Formula & Symmetry & Method & Result \\
\hline
RaCuSF & No. 129 & r²SCAN & formation energy per atom -2.2 eV/atom \\
RbCuPtSe$_3$ & No. 11 & r²SCAN+rVV10 & Se 4p PDOS per atom integrated over occupied states 4.6; E$_F$-referenced center of mass of the occupied Se 4p partial DOS -4.00 eV \\
Hf$_4$PdC$_2$ & No. 63 & r²SCAN & mean net atomic charge of Hf from Bader analysis 1.64 e; mean net atomic charge of Pd from Bader analysis -2.11 e; mean net atomic charge of C from Bader analysis -2.23 e \\
La$_3$Au$_7$Si$_4$ & No. 12 & r²SCAN & formation energy per atom -0.6 eV/atom \\
Ca$_5$Al$_2$Sn$_5$ & No. 12 & r²SCAN & calculated band-gap energy (incl. SOC) 0.00 eV \\
BaMgAgAl & No. 160 & r²SCAN & absorption cross section per unit volume of a small sphere in water from 400 to 700 nm 23 μm²/μm³; absorption cross section per unit volume of a small sphere in water from 700 to 1350 nm 7.2 μm²/μm³ \\
TlZnAsO$_4$ & No. 4 & r²SCAN shifted to the HSE06 gap & RI (long-wavelength limit) 1.88; high-frequency dielectric constant ε$_∞$ 3.53; n(589 nm) 1.92; long-wavelength birefringence 0.007; 589 nm birefringence 0.008; Abbe number 28 \\
C$_{22}$H$_{23}$ClN$_2$O$_3$ & No. 1 & r²SCAN+rVV10 & C 2p PDOS per atom integrated over occupied states 2.7; carbon 2p band centre (filled states only, valence band top at zero) -5.51 eV; H 1s PDOS per atom integrated over occupied states 0.7; hydrogen 1s band centre (filled states only, valence band top at zero) -5.65 eV; O 2p PDOS per atom integrated over occupied states 4.2; oxygen 2p band centre (filled states only, valence band top at zero) -4.84 eV \\
Y$_3$Pt$_2$Sn$_3$ & No. 63 & r²SCAN & DOS(E$_F$) (with SOC) 0.29 per eV per atom \\
CaAuGaAl & No. 12 & r²SCAN & Ga quadrupolar coupling constant C$_Q$ (absolute value) 16.2 MHz; highest Ga NQR frequency 8.47 MHz; electric field gradient (EFG) V$_{zz}$ at aluminum nuclei -1.08 ×10²¹ V/m²; Al quadrupolar asymmetry parameter η$_Q$ 0.78; Al quadrupolar coupling constant C$_Q$ (absolute value) 3.84 MHz; highest Al NQR frequency 1.05 MHz \\
Sr$_3$Ir$_3$Ga$_8$ & No. 71 & r²SCAN & calculated band-gap energy (incl. SOC) 0.00 eV \\
Co$_4$Pt & No. 74 & r²SCAN & ħω_p 5.19 eV; root-mean-square Fermi velocity 4.51 ×10⁵ m/s; product of resistivity and mean free path 11.7 ×10⁻¹⁶ Ω m²; lowest Drude plasma frequency 4.91 eV; maximum plasma frequency 5.70 eV; electrical resistivity times electron mean free path (ρ·λ) for transport along the best axis 9.27 ×10⁻¹⁶ Ω m² \\